First-principles data

Calculations on a (1 1 0)-oriented B2 cobalt aluminide surface (10.0 Å thick) with revPBE (remark: doubtful: it includes the strain energy of another functional's geometry) yield a surface energy of 1.98 J/m². Calculations on a (11-20)-oriented ordered In0.2Al0.8P0.6As0.4 surface (#160) (8.0 Å thick) with PET-OMat-S (machine-learned potential) yield a surface energy of 0.71 J/m². Calculations on a (0 1 0)-oriented ZnMg2Si3N6 surface (#8) (13.8 Å thick) with r2SCAN meta-GGA yield a surface energy of 1.08 J/m². Calculations on a (0 1 0)-oriented LiSbSe2 surface (#8) (5.7 Å thick) with SevenNet-0 (machine-learned potential) (remark: doubtful) yield a surface energy of 0.05 J/m².